Calculated properties

r2SCAN+U run on V5Sb(PO4)6 (space group P1) finished: 3p orbital population per P atom (occupied states) = 1.0, mean energy of the filled phosphorus 3p states measured from the valence band edge = -6.91 eV, 2p orbital population per O atom (occupied states) = 5.0, mean energy of the filled oxygen 2p states measured from the valence band edge = -4.74 eV
r²SCAN run on LaScPd₂ (space group P4/mmm) finished: 4d orbital population per Pd atom (occupied states) = 9.3, palladium 4d band centre (filled states only, Fermi level at zero) = -3.43 eV
r²SCAN run on LiBiAs₂O₇ (space group C2) finished: 4p orbital population per As atom (occupied states) = 1.2, mean energy of the filled arsenic 4p states measured from the valence band edge = -5.22 eV, 2p orbital population per O atom (occupied states) = 5.0, mean energy of the filled oxygen 2p states measured from the valence band edge = -2.92 eV
r²SCAN run on MgZrZn11 (space group C2/m) finished: 4d orbital population per Zr atom (occupied states) = 3.9, zirconium 4d band centre (filled states only, Fermi level at zero) = -1.81 eV, 3d orbital population per Zn atom (occupied states) = 10, zinc 3d band centre (filled states only, Fermi level at zero) = -7.91 eV
r²SCAN run on ZrW₂Mn₉ (space group R3̄m) finished: 4d orbital population per Zr atom (occupied states) = 3.3, zirconium 4d band centre (filled states only, Fermi level at zero) = -2.21 eV, 5d orbital population per W atom (occupied states) = 5.1, tungsten 5d band centre (filled states only, Fermi level at zero) = -2.43 eV, 3d orbital population per Mn atom (occupied states) = 5.7, manganese 3d band centre (filled states only, Fermi level at zero) = -2.85 eV
r²SCAN run on Rb₂Re₃S₆ (space group C2/c) finished: 4p orbital population per Rb atom (occupied states) = 6.0, mean energy of the filled rubidium 4p states measured from the valence band edge = -11.18 eV, 5d orbital population per Re atom (occupied states) = 5.5, mean energy of the filled rhenium 5d states measured from the valence band edge = -3.43 eV, 3p orbital population per S atom (occupied states) = 4.6, mean energy of the filled sulfur 3p states measured from the valence band edge = -3.28 eV
r²SCAN run on Sc₂ZrGa₆ (space group P6/mmm) finished: 4p orbital population per Ga atom (occupied states) = 2.3, gallium 4p band centre (filled states only, Fermi level at zero) = -3.84 eV
r²SCAN run on Sr₃Y₂UN₆ (space group C2/m) finished: 2p orbital population per N atom (occupied states) = 4.2, mean energy of the filled nitrogen 2p states measured from the valence band edge = -1.22 eV
r2SCAN+rVV10 run on Rb₂B₂S₅ (space group Pnma) finished: 4p orbital population per Rb atom (occupied states) = 6.0, mean energy of the filled rubidium 4p states measured from the valence band edge = -9.97 eV, 2p orbital population per B atom (occupied states) = 2.3, 3p orbital population per S atom (occupied states) = 4.5, mean energy of the filled sulfur 3p states measured from the valence band edge = -2.45 eV
r²SCAN run on Ti3Cu4Al2 (space group P-3m1) finished: 3d orbital population per Ti atom (occupied states) = 3.0, titanium 3d band centre (filled states only, Fermi level at zero) = -1.95 eV, 3d orbital population per Cu atom (occupied states) = 9.7, copper 3d band centre (filled states only, Fermi level at zero) = -3.81 eV, 3p orbital population per Al atom (occupied states) = 2.9, aluminum 3p band centre (filled states only, Fermi level at zero) = -3.29 eV
r²SCAN run on CuCrHfSe₄ (space group Imma) finished: 3d orbital population per Cu atom (occupied states) = 9.7, mean energy of the filled copper 3d states measured from the valence band edge = -1.99 eV, 3d orbital population per Cr atom (occupied states) = 4.7, mean energy of the filled chromium 3d states measured from the valence band edge = -2.60 eV, 5d orbital population per Hf atom (occupied states) = 2.6, 4p orbital population per Se atom (occupied states) = 4.7
r²SCAN run on TiNiZnAl (space group F4̄3m) finished: 3p orbital population per Al atom (occupied states) = 3.0, aluminum 3p band centre (filled states only, Fermi level at zero) = -3.96 eV
r²SCAN run on Fe₄Rh₅Pt (space group P4/mmm) finished: 3d orbital population per Fe atom (occupied states) = 6.4, iron 3d band centre (filled states only, Fermi level at zero) = -3.96 eV, 4d orbital population per Rh atom (occupied states) = 8.4, rhodium 4d band centre (filled states only, Fermi level at zero) = -3.13 eV, 5d orbital population per Pt atom (occupied states) = 9.0, platinum 5d band centre (filled states only, Fermi level at zero) = -2.92 eV
r²SCAN run on Y3Mg3Ir2Al (space group P-62m) finished: 4d orbital population per Y atom (occupied states) = 2.2, yttrium 4d band centre (filled states only, Fermi level at zero) = -2.30 eV, 5d orbital population per Ir atom (occupied states) = 8.4, iridium 5d band centre (filled states only, Fermi level at zero) = -2.36 eV, 3p orbital population per Al atom (occupied states) = 3.3, aluminum 3p band centre (filled states only, Fermi level at zero) = -2.09 eV
r²SCAN run on TbNiSn (space group Pnma) finished: 5d orbital population per Tb atom (occupied states) = 2.2, terbium 5d band centre (filled states only, Fermi level at zero) = -2.32 eV, 3d orbital population per Ni atom (occupied states) = 8.9, nickel 3d band centre (filled states only, Fermi level at zero) = -1.67 eV, 5s orbital population per Sn atom (occupied states) = 1.3, tin 5s band centre (filled states only, Fermi level at zero) = -7.83 eV
r2SCAN+U run on CaMn(PO₄)₂ (space group P3̄) finished: 3d orbital population per Mn atom (occupied states) = 4.7, mean energy of the filled manganese 3d states measured from the valence band edge = -4.43 eV, 3p orbital population per P atom (occupied states) = 1.0, mean energy of the filled phosphorus 3p states measured from the valence band edge = -5.17 eV, 2p orbital population per O atom (occupied states) = 5.0, mean energy of the filled oxygen 2p states measured from the valence band edge = -2.97 eV
r2SCAN+U run on BaCuCrF₇ (space group Cc) finished: 5p orbital population per Ba atom (occupied states) = 6.0, mean energy of the filled barium 5p states measured from the valence band edge = -10.00 eV, 3d orbital population per Cu atom (occupied states) = 9.1, mean energy of the filled copper 3d states measured from the valence band edge = -3.02 eV, 3d orbital population per Cr atom (occupied states) = 3.9, mean energy of the filled chromium 3d states measured from the valence band edge = -2.07 eV
r²SCAN run on MgFeGe₂ (space group Cmcm) finished: 3d orbital population per Fe atom (occupied states) = 7.1, iron 3d band centre (filled states only, Fermi level at zero) = -1.95 eV, 4s orbital population per Ge atom (occupied states) = 1.5, germanium 4s band centre (filled states only, Fermi level at zero) = -8.65 eV, 4p orbital population per Ge atom (occupied states) = 3.1, germanium 4p band centre (filled states only, Fermi level at zero) = -3.74 eV
r2SCAN+rVV10 run on C₁₆H₁₈O₄ (space group P2₁/c) finished: 2p orbital population per C atom (occupied states) = 2.8, mean energy of the filled carbon 2p states measured from the valence band edge = -5.04 eV, 1s orbital population per H atom (occupied states) = 0.6, mean energy of the filled hydrogen 1s states measured from the valence band edge = -5.80 eV, 2p orbital population per O atom (occupied states) = 4.4, mean energy of the filled oxygen 2p states measured from the valence band edge = -4.65 eV
r²SCAN run on La₆Pt₄Sn (space group Cmcm) finished: 5d orbital population per La atom (occupied states) = 2.0, lanthanum 5d band centre (filled states only, Fermi level at zero) = -2.50 eV, 4f orbital population per La atom (occupied states) = 0.2, lanthanum 4f band centre (filled states only, Fermi level at zero) = -2.38 eV, 5d orbital population per Pt atom (occupied states) = 8.9, platinum 5d band centre (filled states only, Fermi level at zero) = -3.65 eV
r2SCAN+rVV10 run on AuTeSe (space group P2/c) finished: 4p orbital population per Se atom (occupied states) = 4.4, selenium 4p band centre (filled states only, Fermi level at zero) = -3.72 eV
r²SCAN run on PdAu₃In (space group Cmcm) finished: 5p orbital population per In atom (occupied states) = 2.2, indium 5p band centre (filled states only, Fermi level at zero) = -4.16 eV
r²SCAN run on TmCd2 (space group P6/mmm) finished: 5d orbital population per Tm atom (occupied states) = 2.6, thulium 5d band centre (filled states only, Fermi level at zero) = -1.82 eV, 4d orbital population per Cd atom (occupied states) = 9.9, cadmium 4d band centre (filled states only, Fermi level at zero) = -9.11 eV
r2SCAN+U run on BiCrGeO₆ (space group P4₂nm) finished: 6s orbital population per Bi atom (occupied states) = 1.0, mean energy of the filled bismuth 6s states measured from the valence band edge = -9.93 eV, 6p orbital population per Bi atom (occupied states) = 1.1, mean energy of the filled bismuth 6p states measured from the valence band edge = -5.21 eV, 3d orbital population per Cr atom (occupied states) = 4.0, mean energy of the filled chromium 3d states measured from the valence band edge = -2.31 eV